Simulation summary

Task: estimate the HSE result for the (1 0 0) In$_{3}$P$_{2}$Sb surface (I-4m2, No. 119) (4.3 Å film).
Answer: calculated smallest direct gap 1.768 eV

Task: estimate the rev-vdW-DF2 result for Va$_\text{Hg}$[0] in Cd$_{3}$HgSTe$_{2}$Se (Cm, No. 8) (32-atom cell).
Answer: calculated widest gap near the Fermi level 0.287 eV and calculated gap between filled and empty levels 0.000 eV

Task: estimate the rev-vdW-DF2 result for a nanosheet of Ge$_{2}$SSe (Pmc2$_{1}$, No. 26) (4 layers).
Answer: mean distance to the nearest neighbour 2.488 Å, height between the outermost atoms 18.79 Å and mean spacing of the layers 5.388 Å

Task: estimate the GGA-PBEsol result for YScB4 (Immm).
Answer: volume 11 Å³/atom

Task: estimate the GGA-PBE result for the (100) surface of ScNbSi2 (Pmn21) (9.2 Å film).
Answer: mean distance to the nearest neighbour 2.517 Å, distance between the film's outermost nuclei 7.621 Å and shortest distance between two atoms 2.395 Å

Q: What does GGA-PBEsol give for the (0 0 1) AuIn$_{4}$ surface (Ccce, No. 68) (9.6 Å film)?
A: The surface energy is 0.7 J/m2.

Q: What does GGA-PBE give for the (0001) yttrium(III) oxide surface (R-3c, No. 167) (10.1 Å film)?
A: The ionization potential is 3.5 eV.

Q: What does r2SCAN+rVV10 give for Va$_\text{Ge}$[0] (next to 1 Ge and 3 Si) in Si$_{3}$Ge$_{5}$ (P-42m, No. 111) (under -1% of biaxial strain in the (001) plane, 32-atom cell)?
A: The calculated gap between filled and empty levels is 0.000 eV.

Q: What does LDA give for CuIr (P4/mmm, No. 123)?
A: The density of states within about 0.4 eV of the Fermi level is 1.290 states/eV per atom and the energy of mixing from Ir and Cu in the Fm-3m structure is 282.1 meV/atom.

Task: estimate the LDA result for a sheet of VSnS4 (P2/m) (1 layer).
Answer: magnetic moment 0.1 μB/atom

Q: What does r²SCAN give for a (111) slab of Ni$_{3}$Fe (about 8 Å thick, with Pt for the outermost Ni)?
A: The magnetic moment is 1.2 μB/atom.

Task: estimate the GGA-PBEsol result for Br$_\text{Cl}$ in a sheet of zirconium chloronitride (1 in 8) (remark: doubtful).
Answer: ionization potential 6.4 eV

Task: estimate the LAK result for a neutral S interstitial in Mg2SSe (P-4m2) (32-atom cell).
Answer: calculated widest gap near the Fermi level 3.397 eV and calculated gap between filled and empty levels 3.397 eV

Q: What does GGA-PBEsol give for In4GaSb3As2 (Cm)?
A: The energy of mixing from In4GaAs5 and In4GaSb5 in the Imm2 structure is 20.73 meV/atom.

Task: estimate the GGA-PBE result for the (11-20) surface of ScCuTe2 (P3m1) (6.3 Å film).
Answer: electron affinity 4.4 eV

Q: What does r2SCAN+D3(BJ) give for the (0 0 1) monoclinic disilver telluride surface (11.6 Å film) (remark: doubtful: the gap is so narrow that the bands may be crossed or inverted)?
A: The calculated smallest direct gap is 0.115 eV.

Task: estimate the MACE-MPA-0 (machine-learned potential) result for ScZnAlO$_{4}$ (R3m, No. 160).
Answer: bulk modulus 171 GPa

Task: estimate the GGA-PBE result for a nanosheet of Al$_{2}$PbGeI$_{2}$ (remark: doubtful).
Answer: work function 4.0 eV

Task: estimate the LDA result for Bi$_\text{Pb}$ in PbCdS$_{2}$ (R-3m, No. 166) (1 in 7).
Answer: calculated widest gap near the Fermi level 0.634 eV and calculated gap between filled and empty levels 0.000 eV

Task: estimate the GGA-PBEsol result for Ag$_\text{Ni}$ in TbYNi$_{4}$ (F-43m, No. 216) (25% Ag).
Answer: density of states within about 0.4 eV of the Fermi level 1.465 states/eV per atom, spin polarisation near the Fermi level -58.24 %, net spin moment of the cell 5.793 μB and largest spin moment on one atom 5.731 μB

Task: estimate the GGA-PBE result for a (101) film of RuNi (about 8 Å thick ({111} on the underlying cubic axes)).
Answer: density of states within about 0.2 eV of the Fermi level 1.493 states/eV per atom

Task: estimate the GGA-PBEsol result for MgHg2Te3 (I-4m2) (remark: doubtful: the gap is so narrow that the bands may be inverted).
Answer: hole mass (harmonic mean over directions) 0.064 m_e

Task: estimate the PET-OMat-S (machine-learned potential) result for Ge$_\text{Cd}$[0] in Cr$_{6}$CdGe (Pm-3, No. 200) (32-atom cell, from the pure elements).
Answer: formation energy -2.6 eV

Task: estimate the r²SCAN result for O$_\text{i}$[0] in Al$_{2}$AsPO$_{8}$ (P222, No. 16) (24-atom cell, from the pure elements) (remark: doubtful: it includes the strain energy of another functional's geometry).
Answer: formation energy 1.0 eV